Task: estimate the dielectric-dependent range-separated hybrid r2SCAN result for I substitutional at the Te site of freestanding single-layer 2H-MoTe$_2$.
Answer: ground-state charge for electron chemical potential at midgap 1 e, highest accessible stable charge state q 1 e and smallest stable q (signed) -1 e

Task: estimate the dielectric-dependent range-separated hybrid r2SCAN result for substitutional Zr on the Hf site in freestanding 1T-HfS$_2$ monolayer.
Answer: ground-state charge for electron chemical potential at midgap 0.00 e and single stable charge state 0.00 e

Q: What does r2SCAN+rVV10 give for adsorbed Sn atom (Sn_ad) on free-standing monolayer 1T-SnSe$_2$?
A: The ground-state charge for electron chemical potential at midgap is 1 e.

Task: estimate the r2SCAN+rVV10 result for an adatom of C on free-standing monolayer 2H-MoS2.
Answer: ground-state charge for electron chemical potential at midgap 0.00 e

Task: estimate the rev-vdW-DF2 result for in-plane F_Se + V_Se pair in a suspended 2H-WSe$_2$ monolayer.
Answer: ground-state charge for electron chemical potential at midgap 0.00 e

Task: estimate the r2SCAN+rVV10 result for interstitial selenium within the layer of free-standing single-layer 2H-MoSe$_2$.
Answer: ground-state charge for electron chemical potential at midgap 0.00 e

Task: estimate the r2SCAN+rVV10 result for an adatom of O on free-standing monolayer InSe.
Answer: ground-state charge for electron chemical potential at midgap 0.00 e

Task: estimate the r2SCAN+rVV10 result for interstitial chromium within the layer of free-standing single-layer 2H-WS$_2$.
Answer: ground-state charge for electron chemical potential at midgap 0.00 e

Q: What does r2SCAN+rVV10 give for sulfur vacancy in free-standing single-layer 1T-PtS$_2$?
A: The ground-state charge for electron chemical potential at midgap is 0.00 e.

Task: estimate the rev-vdW-DF2 result for Se on S's site in free-standing monolayer 1T-SnS2.
Answer: ground-state charge for electron chemical potential at midgap 0.00 e

Task: estimate the DFT-HSE06 result for Zn on Sn's site in free-standing monolayer SnS (puckered).
Answer: ground-state charge for electron chemical potential at midgap 0.00 e, highest accessible stable charge state q 2 e and smallest stable q (signed) 0.00 e

Q: What does dielectric-dependent range-separated hybrid r2SCAN give for W adatom (on Se face) on free-standing Janus 2H-WSSe monolayer?
A: The ground-state charge for electron chemical potential at midgap is 0.00 e, the highest accessible stable charge state q is 1 e and the smallest stable q (signed) is -1 e.